Task: estimate the r²SCAN result for the CaGeO3 perovskite (120) surface in Pnma (O-terminated, with O and Ca2Ge2O2 beneath).
Answer: computed gap at face 2.52 eV

Q: What does HSE06 give for a random alloy of CuBS1.5Se0.5 in I-42d?
A: The computed band gap with spin-orbit coupling is 2.53 eV and the computed gap bowing is 0.68 eV.

Task: estimate the r²SCAN result for the La3Ni4Ge4 (010) surface in Immm (La3Ni4Ge4-terminated, with La3Ni4Ge4 beneath).
Answer: work function 3.6 eV

Q: What does HSE06 give for the KAlSiO4 (11-20) surface in P31c (O-terminated, with O and KAlSiO beneath, from the bulk band edges)?
A: The electron affinity is 2.0 eV.

Q: What does r²SCAN give for the (001) surface of CdZnSi2As4 in I-4 (ending in half a plane of CdSi over 2 As)?
A: The mean surface energy is 0.93 J/m², the empty surface states below conduction bottom is 0.54 eV and the mean tensile surface stress averaged over directions is 1.5 N/m.

Task: estimate the r2SCAN with HSE06 band edges result for In on Sr's site in Sr2InTaO6 in P21/c.
Answer: emission width at 300 K (hole capture at charge -1) 0.64 eV

Task: estimate the r2SCAN with HSE06 band edges result for a substitutional Zr impurity at the Y site in SrY2O4 in Fd-3m (at the chemical potential limit most favorable to the defect) (remark: further charges may be stable).
Answer: formation energy with Fermi level at valence band top (charge +1) -3.93 eV and formation energy with Fermi level at valence band top (charge 0) 0.81 eV

Q: What does r²SCAN give for the Cu2GaSe2S (110) surface in Cc (terminated by a half-occupied layer of Se, with Cu beneath)?
A: The mean surface energy is 0.56 J/m² and the mean tensile surface stress averaged over directions is 0.0 N/m.